Calculated properties

- aluminum silicide Al<sub>5</sub>Si [No. 189]: r2SCAN reflectance at 450 nm 93 %, reflectance at 550 nm 93 %, reflectance at 633 nm 93 %, reflectance at 650 nm 93 %